Calculated properties

Q: What does ωB97X-D3(BJ) give for the transition state for the gas-phase ligand-exchange reaction SiHCl₃ + BBr₃ → SiHBrCl₂ + BBr₂Cl (singlet path)?
A: The forming B–Cl bond length is 1.95 angstrom and the Mayer bond index for the forming B-Cl bond is 0.81.